When the etch step (*CH2)(*O)2SiF + H(g) → (*O)2SiHF + *CH2• (H• breaking the Si-C back bond, from the Si side; CH2 in place of one of the site's O neighbours) on α-cristobalite SiO2(101) with 4.9 single silanols per nm² (1.63 nm² cell) is calculated with rev-vdW-DF2//r2SCAN+rVV10 (remark: r2SCAN+rVV10 missed its lab check on barriers; semilocal DFT tends to lower or remove radicals' barriers), the forward activation barrier starting from the adsorbed reactant is 0.70 eV, the energy of the TS referenced to the separated reactants is 0.64 eV, the activation energy of the reverse reaction is 0.28 eV and the highest overall barrier between any state and a later state on the energy profile is 0.70 eV.
We ran ωB97X-D3(BJ) on gaseous RuH(SiH3)(acac)2(CO) (acac: acetylacetonate) (remark: a species has a lower, rearranged form) and found that its μ is 3.92 D.
We ran r2SCAN on interstitial H in amorphous In-Ga oxide (In:Ga = 1:2) (charge +1, as a hydroxyl whose O is bonded to In at 2.13 Å, In at 2.17 Å, with the next O 1.88 Å from H) (remark: a learned potential made the glass; this method's wavenumbers just missed their lab check) and found that its O-H stretching frequency in the harmonic approximation is 3412 1/cm, its O-H bond length is 0.980 Å and its Bader atomic charge of H is 0.59 e.
When an ordered substitutional alloy with B occupying 1/8 of the Ga sites in GaAs (gallium arsenide) (F-43m, no. 216) (neutral Ga7BAs8 cell of symmetry F-43m, in shear on (111) along [11-2], other stresses relaxed) is calculated with r2SCAN, the elastic strain energy per atom at a shear strain of 21% is 100.5 meV per atom, the elastic strain energy per atom at a shear strain of 24.5% is 130.2 meV per atom, the elastic strain energy per atom at a shear strain of 28% is 161.3 meV per atom, the elastic strain energy per atom at a shear strain of 31.5% is 193.3 meV per atom, the elastic strain energy per atom at a shear strain of 35% is 225.1 meV per atom and the elastic strain energy per atom at a shear strain of 38.5% is 256.5 meV per atom.
When the N dopant at the O site of amorphous In-Zn-O with cation ratio In:Zn = 5:1 (mean over sites) is calculated with HISS (remark: a learned potential made the glass; not checked against measurements, and a related check on crystals missed; a single hole may be bound too weakly), the correlation energy U is 0.18 eV.
We ran LDA on wurtzite AlN with Si on 2.08% of the cation sites and C on 2.08% of the anion sites (stress-free, one quasi-random Al47SiCN47 cell, single domain) (remark: not checked against measurements) and found that its piezoelectric stress coefficient e33 is 1.65 C m⁻², its piezoelectric stress coefficient e31 is -0.66 C m⁻², its piezoelectric stress coefficient e15 is -0.36 C m⁻² and its effective piezoelectric stress coefficient e31,f of a clamped film is -1.16 C m⁻².
We ran r2SCAN+rVV10 on NaCl-type Al0.75Sc0.25N with Ga substituting 33.3% of the cations (stress-free, one quasi-random Al20Ga16Sc12N48 cell) and found that its a is 4.224 Å.
When an O atom (neighbours Zn at 2.02 Å (which has 4 O), In at 2.20 Å (6 O), In at 2.23 Å (5 O), In at 2.31 Å (6 O); 2.59 Å from the defect) at an O vacancy holding one H (charge -1; as H on metal; the missing O was bonded to 2 In and 2 Zn; nearest metals In at 2.0 Å, Zn at 2.0 Å, In at 2.5 Å, Zn at 2.8 Å and Ga at 3.6 Å) in InGaZnO4 (amorphous) is calculated with HSE06 ΔSCF on r2SCAN geometries (remark: not checked against measurements; a learned potential made the glass; it may ionize in a larger cell; metals trap two of the electrons, and in HSE06 such forms are almost never as stable as charge +1; without the cell's charged background, about 0.2 eV higher per unit of positive charge), the O 1s core-level binding energy shift relative to the O average in the defect-free film is -0.23 eV.